Crystal	Symmetry	Case	Method	Remark	Result
C10H12Br10S8 (1 2 1)	P-1, No. 2	top layer H, then H and C3H2S4Br4, from the bulk band edges	hybrid DFT (HSE06)	-	electron affinity 3.90 eV
Cu5 Sn2 Te7 (1 1 2)	C2, No. 5	top layer 5 Te, then 2 Te	r²SCAN+rVV10	-	work function 5.50 eV
Hf1 O2	Pca21, No. 29	Sr_Hf–F_O center	hybrid DFT (HSE06)	the host may rearrange around F_O–Sr_Hf(+2)	net spin moment (charge +2) 1 μB
HfZrO4	Pc	Y on Zr's site, an ordered alloy	hybrid DFT (HSE06)	-	net spin moment (charge 0) 1 μB; net spin moment (charge -1) 0 μB